DFT results

| Crystal | Space group | Theory | E_form [eV per atom] |
|---|---|---|---|
| TiMnSi2 | P21 | PET-OMat-S (machine-learned potential) | -0.45 |
| Ti2ZnSn | Pmmm | PET-OMat-S (machine-learned potential) | -0.25 |
| RuCoAl2 | Fm-3m | SevenNet-l3i5 (machine-learned potential) | -0.69 |
| LiCoZr2F11 | C2/m | PBE+U | -3.66 |